{"formula": "polar tetragonal (P4mm) PbTiO3(001) slab between the (001) faces of two short-circuited gold electrodes", "case": "17 cation planes thick, ending in TiO2, fcc Au strained to fit the film, abrupt single-domain model", "xc": "HSE06 band edges on the r²SCAN+rVV10 line-up", "remark": "this method missed its lab check; the electrode is strained by up to 5.7%; sensitive to the k-mesh; a band edge is near the Fermi level in r2SCAN+rVV10, so carriers may spill into the film", "electron Schottky barrier height with polarization pointing away from the interface [eV]": 1.64, "conduction-band offset from the electrode Fermi level (P toward the interface) [eV]": 0.74, "hole Schottky barrier height with polarization pointing away from the interface [eV]": 1.26, "φ_Bp at the interface where P points from the film into the electrode [eV]": 2.16}
{"formula": "α-quartz SiO2", "sg": "P3221", "case": "C on Si's site next to a vacancy of Si, in its lowest form at each charge", "xc": "DFT (r2SCAN)", "remark": "depends on the cell's size; not checked against measurements", "Ω_rel at q = 0 [Å3]": -24.8, "strain derivative of the formation energy in charge state 0 under tensile biaxial strain in the (001) plane [meV/%]": -24, "strain sensitivity of the defect formation energy under [100] uniaxial tensile stress, signed minimum over orientations (q = 0) [meV/%]": -91, "rate of change of the formation energy with uniaxial-stress tensile strain along [100], q = 0, highest value over orientations [meV/%]": 108}
{"formula": "polar orthorhombic (Pca21) HfO2 with La on 12.5% of the cation sites and compensating vacancies on 3.12% of the O sites, with the dopants filling adjacent cation planes in turn, normal to the polar phase's b axis", "case": "stress-free, Hf28La4O62 cell, single domain, axis 1 the long one and 3 along the polarization as counted from fluorite", "xc": "r²SCAN+rVV10", "remark": "not checked against measurements", "elastic constant C44 [GPa]": 86, "elastic constant C55 [GPa]": 75, "elastic constant C66 [GPa]": 100}
{"formula": "amorphous In-Zn mixed oxide with a molar In-to-Zn ratio of 5:1", "case": "O atom (bonded to 4 In; 3.90 Å from the defect) at interstitial H (charge -1; as a hydroxyl; nearest metals In at 2.7 Å, In at 2.7 Å, In at 2.9 Å, In at 3.3 Å and In at 3.3 Å)", "xc": "LAK on r²SCAN geometries", "remark": "such values missed their lab check; a learned potential made the glass; metals trap two of the electrons, and in HSE06 such forms are almost never as stable as charge +1; includes a lasting rearrangement of the glass", "C_Q(¹⁷O) [MHz]": 1.86}
{"formula": "out-diffusion of sulfur at the (10-10) face of ruthenium", "case": "1.4 S atoms/nm², from its most stable site 2.15 to 4.3 Å deep to that on the surface", "xc": "BEEF-vdW on rescaled rev-vdW-DF2 geometries", "remark": "not checked against measurements; metastable, as a structure with a displaced host atom lies lower; the saddle leads to a state with a displaced host atom; not the effective barrier, as the route passes a lower minimum that would trap the atom", "transition-state energy relative to the initial state, excluding zero-point energy [eV]": 0.10}
{"formula": "beta-trisilicon tetranitride", "sg": "P63/m", "case": "germanium replacing silicon complexed with germanium replacing silicon, net spin 1 μB at charge -1 and 0 μB at charge -2, in a metastable form at charge -2", "xc": "DFT (r2SCAN)", "remark": "one charge is never the lowest (negative U); from an extrapolated curve; such barriers missed their lab check, and real ones can be far lower", "classical thermal barrier for hole capture from the 1D configuration-coordinate model, starting charge state -2 [eV]": 2.49}
{"formula": "monoclinic zirconium(IV) oxide", "sg": "P21/c", "case": "gallium replacing zirconium complexed with a missing oxygen atom, charge -2, spin 1/2, on the O site with 3 Zr at a mean 2.09 Å, about C1 symmetry, nucleus: Zr with 7 O at 2.05 to 2.28 Å, 3.38 Å from the atom with the most spin", "xc": "DD-PBE0 on HSE06 geometries", "remark": "hardly checked against measurements for such a metal; much of the isotropic part may be the PAW potential's error; the isotropic part is numerically unsure by about 3 MHz; the orbital term is left out, and may be large; the isotropic part lacks core polarization", "isotropic component of the ⁹¹Zr hyperfine tensor [MHz]": 8.91}
{"formula": "Pt", "sg": "Fm-3m", "case": "Pd migration by the vacancy mechanism, path: the lowest for long-range travel, on Pt's site, paired with a vacancy of Pt", "xc": "DFT-PBEsol", "remark": "a rival form or path lies close; this method missed its lab check", "activation volume for migration (positive when the barrier increases with pressure) [Å3]": 2.7, "biaxial strain sensitivity of the activation energy for migration, (111) plane, tension positive, signed minimum over orientations [meV/%]": -58, "biaxial strain sensitivity of the activation energy for migration, (111) plane, tension positive, signed maximum over orientations [meV/%]": -19, "(∂E_m/∂ε)_min over orientations, uniaxial stress along [100], tension positive [meV/%]": -103, "max. dE_m/dε over orientations (uniaxial stress ∥ [100], tensile ε > 0) [meV/%]": 45}
{"formula": "magnesium monoxide", "case": "sodium interstitial defect, charge +1, no free-carrier scattering", "xc": "PBEsol (partly with r²SCAN force constants) + T-matrix and Boltzmann transport", "remark": "the same calculation in r2SCAN missed its lab check on dopants that give free carriers; the defect's scattering is probably a little low; may not be converged in the phonon mesh", "phonon thermal conductivity at 300 K and a defect density of 1 × 10¹⁷ cm⁻³ [W m⁻¹ K⁻¹]": 54.2, "κ_L at 300 K with 1 × 10¹⁸ defects/cm³ [W m⁻¹ K⁻¹]": 53.5, "phonon contribution to the thermal conductivity at 300 K with 1 × 10¹⁹ defects per cm³ [W m⁻¹ K⁻¹]": 49.4, "κ_latt(300 K) at a defect concentration of 1×10²⁰ cm⁻³ [W m⁻¹ K⁻¹]": 34.2, "lattice thermal conductivity at 300 K for a defect concentration of 1 × 10²¹ cm⁻³ [W m⁻¹ K⁻¹]": 15.0}
{"formula": "Nb in place of one W atom 5.1 Å below the Si-terminated tetragonal WSi2(112) surface", "xc": "rev-vdW-DF2", "signed vertical distance of Nb above the clean slab's top atoms [Å]": -5.10, "distance of Nb from the ideal lattice position [Å]": 0.01, "d_min(Nb–Si) [Å]": 2.60, "d_min(Nb–W) [Å]": 3.22, "Bader charge on Nb [e]": 0.72, "maximum relaxation distance of any host atom [Å]": 0.18}
{"formula": "tetragonal strontium titanium trioxide", "case": "cobalt replacing titanium, charge -1, spin 2, about C1 symmetry, nucleus: Ti with 6 O at 1.87 to 2.06 Å, 3.88 Å from the atom with the most spin", "xc": "r²SCAN on HSE06 geometries", "remark": "hardly checked against measurements for such a metal; the ground state is unsure; some of the distortion may be the host's own; in a test radical the isotropic part was over 25% off the all-electron value", "isotropic part of the ⁴⁷Ti hyperfine tensor [MHz]": -1.95, "dipolar hyperfine constant T for ⁴⁷Ti (A∥ = a_iso + 2T) [MHz]": -0.28}
{"formula": "amorphous In-Ga-Zn-O (In:Ga:Zn = 2:3:1)", "case": "Ga atom (bonded to 4 O; 3.42 Å from the defect) at an O vacancy (charge 0; the missing O was bonded to 2 Ga and 1 Zn; nearest metals Ga at 1.6 Å, Ga at 1.7 Å, Zn at 2.7 Å, Ga at 3.4 Å and Zn at 3.5 Å)", "xc": "HSE06 on r²SCAN geometries", "remark": "such values missed their lab check; a learned potential made the glass", "⁷¹Ga quadrupolar coupling constant C_Q [MHz]": 10.3}
{"formula": "reaction Mo(N(CH3)2)4(g) + 2 CH3CH2I(g) → Mo(s) + HN(CH3)2(g) + 2 CH2CHI(g) + 2 C2H6(g) + 2 CH2NH(g) + NH3(g)", "xc": "rev-vdW-DF2", "remark": "this method missed its lab check, putting depositions too far uphill", "reaction energy from total electronic energies [eV]": 2.21, "Gibbs free energy change at 200 °C for gaseous reactants and products each at 1 bar [eV]": -1.81, "Gibbs free energy change at 300 °C for gaseous reactants and products each at 1 bar [eV]": -2.58, "Gibbs free energy change at 400 °C for gaseous reactants and products each at 1 bar [eV]": -3.34}
{"formula": "GaN(10-10) with each surface Ga terminated by one F and each surface N by one H", "case": "etch step *GaF + *NH + HF(g) + H2O(g) → *GaF-F + *NH-H + H2O(g) (HF splitting its H-F bond over GaF and NH, with H2O as the proton's relay), 0.99 nm² cell", "xc": "r²SCAN+rVV10", "remark": "the saddle covers only a later part of the step; charges from the smooth valence density", "Bader charge of the reacting Ga atom at the transition state [e]": 1.84, "Bader charge of the reacting N atom at the transition state [e]": -1.57, "Bader charge of the reacting F atom at the transition state [e]": -0.78, "Bader charge of the reacting O atom at the transition state [e]": -1.28}
{"formula": "baddeleyite-type hafnium(IV) oxide", "case": "technetium replacing hafnium, charge +1, spin 1, about C1 symmetry, nucleus: O with 1 Tc at 2.06 Å and 3 Hf at 2.17 to 2.28 Å, 2.06 Å from the atom with the most spin", "xc": "DD-PBE0 on HSE06 geometries", "isotropic ¹⁷O HFCC [MHz]": -1.44, "anisotropic ¹⁷O hyperfine coupling constant b (A∥ = a + 2b) [MHz]": -3.19, "nuclear quadrupole coupling constant of ¹⁷O [MHz]": -4.16, "spin-up minus spin-down electron count in the atom's Voronoi cell [electrons]": 0.040}
{"formula": "bare (001) surface of C54-TiSi2", "case": "N atom (bonded to 2 C and Sn; one of 2 alike) of intact adsorbed Sn(NMe2)4, coverage 0.64 per nm²", "xc": "RPBE ΔSCF on r²SCAN+rVV10 geometries", "remark": "its lab check passed, but had no case like this; the thin slab distorts; the surface is metastable, as it has a lower form; partly dissociated, with a bond stretched by over 18%; at best metastable, as a reacted form is lower", "N 1s core-level binding energy relative to E_F (calibrated against one experimental peak) [eV]": 397.80}
{"formula": "rhodium aluminide", "sg": "Pm-3m", "case": "bismuth impurity atoms dissolved, rich limits set by the pure elements or spontaneous vacancies, ignoring other compounds", "xc": "PBEsol on r²SCAN geometries", "remark": "the same calculation in r2SCAN missed its lab check; may not be converged with the cell's size; this route is in doubt", "equilibrium E_a for Rh-vacancy-assisted diffusion from the ground-state site, Rh-rich [eV]": 8.54, "activation energy for Rh-vacancy-mediated diffusion at equilibrium under Al-rich conditions, referenced to the most stable site [eV]": 2.98}
{"formula": "SiH3(NMe2) adsorbed on bare Ni(100)", "case": "coverage 1.04 per nm², reacted: split into SiC2H6N (on Ni) and 3 × H (on Ni), 3 Si-H bonds opened", "xc": "rev-vdW-DF2", "length of the shortest adsorbate-to-surface Si-Ni bond [Å]": 2.23}
{"formula": "tetragonal-phase ZrO2 (P42/nmc) with substitutional nitrogen on 3.12% of the anion sublattice and 1.56% of oxygen sites left empty as compensating vacancies", "case": "clamped to the polar phase's (001) plane at -2% biaxial strain, in its own lowest orientation, Zr32O61N2 cell", "xc": "HSE06 on r²SCAN+rVV10 geometries", "remark": "the same calculation in r2SCAN+rVV10 missed its lab check", "total energy relative to the ferroelectric orthorhombic (Pca2_1) film [meV per formula unit]": 9.3}
{"formula": "gallium monoarsenide", "case": "magnesium replacing gallium complexed with sulfur replacing arsenic, charge 0, atom: As with 3 Ga at 2.42 to 2.43 Å and 1 Mg at 2.55 Å, 2.5 Å from the defect", "xc": "HSE06 ΔSCF on r²SCAN geometries", "remark": "such values missed their lab check; one k-point can split like atoms by about 0.3 eV", "As 3d core-level shift relative to the perfect crystal [eV]": -0.44}
{"formula": "Al(C2H5)Br2 at Al-terminated ZrAl3(110) (D0₂₃ phase)", "xc": "rev-vdW-DF2", "change in zero-point vibrational energy (ZPVE) upon adsorption [eV]": -0.01, "total net Bader charge summed over the adsorbate atoms [e]": -1.09, "work function change upon adsorption at one adsorbate per 1.47 nm² [eV]": 0.26, "highest harmonic vibrational frequency of the adsorbate [cm^-1]": 2966}
{"formula": "bare Ir(111) surface", "case": "loss peak (mostly the symmetric C-H stretch of CH3 bonded to Ir) in the infrared difference spectrum (after less before, reacting groups only, field normal to the surface, 20 cm-1 line width) of the step Me* → CH2* + H* (earlier: Me is adsorbed alone), 1.0 nm² cell", "xc": "r²SCAN+rVV10", "remark": "such values missed their lab check in r2SCAN+rVV10; other bonds also changed, which the equation doesn't show; the product may have lower forms", "ν̃_harm [cm^-1]": 3003}
{"formula": "theta-aluminum(III) oxide", "case": "missing oxygen atom complexed with a missing oxygen atom, charge +1, spin 1/2, on the O site with 3 Al at a mean 1.83 Å and the O site with 3 Al at a mean 1.79 Å, about C1 symmetry, nucleus: O with 3 Al at 1.76 to 1.88 Å, 1.78 Å from the atom with the most spin", "xc": "hybrid DFT (HSE06)", "remark": "this charge is never the stable one", "p-projected spin magnetization within the atom's PAW sphere [electrons]": 0.018}
{"formula": "gas-phase dissociative electron attachment e⁻ + WO2(OtBu)2 → WO2(OtBu) + OtBu⁻", "xc": "r²SCAN-D4//ωB97X-D3(BJ)", "remark": "not checked against measurements", "thermochemical threshold at 0 K [eV]": 3.06}